Computed values

crystal & symmetry & theory & remark & theoretical E$_{gap}$ [eV] \\
\hline
Pr$_{3}$NbO$_{7}$ & #63 & HSE06 hybrid DFT & 4f levels left out & 4.29 \\